- Al3 N4 Y1 (#8), point defect H$_{\mathrm{N}}$, an ordered alloy, on the 2a site with 2 Al + 2 Y neighbours at a mean 1.99 Å, in the growth that favours it most, with chemical potentials relative to the elements of -0.71 eV for H and -2.89 eV for N: r²SCAN with HSE06 band edges (remark: the host itself is unstable; the chemical potentials are unsure; not checked against measurements) ΔE$_f$(q = +2) with the Fermi energy at the VBM -4.02 eV, ΔE$_f$(q = +1) with the Fermi energy at the VBM -2.02 eV, ΔE$_f$(q = 0) with the Fermi energy at the VBM 0.54 eV, ΔE$_f$(q = -1) with the Fermi energy at the VBM 4.48 eV, ΔE$_f$(q = -2) with the Fermi energy at the VBM 8.75 eV, defect formation energy with E$_F$ halfway between the VBM and CBM -0.31 eV
- amorphous TiO$_2$ surface with an OH density of 4.1 nm⁻², reaction O-H* + MoO2Cl2 → O-MoO2Cl* + HCl at a full inhibitor layer of butylphosphonic acid (bound by BuPO3H2 + OH* → PC4H10O3* + H2O; 3.4 per nm²), 1.46 nm² cell: HSE06-D3(BJ)//r²SCAN+rVV10 (remark: not checked against measurements; a higher saddle may lie on the way; an unconfirmed saddle; one patch of a glass that a learned potential made) apparent barrier (transition state vs. separated reactants) 2.10 eV, activation barrier relative to the adsorbed state 2.85 eV, inhibitor-induced shift in transition-state energy (inhibited minus uninhibited surface, each at its best site) 3.16 eV
- *Mo(NH)Br$_2$ + *H → *Mo(NH)Br + *HBr over Mo/N-terminated β-phase Mo$_2$N(001): optB88-vdW//rev-vdW-DF2 (remark: the same calculation in rev-vdW-DF2 missed its lab check; close to its periodic image, so may depend on the cell's size; probably too high; no saddle, and the path may rise further) E$_{max}$(proposed path) − ΣE(separately adsorbed reactants) 2.13 eV
- BaAl2Ge2 (Pnma), r2SCAN structure, axes b < a < c: LAK (remark: its Fermi surface is small, so slight doping could change this greatly) mean Fermi velocity v$_F$ 3.07 ×10⁵ m/s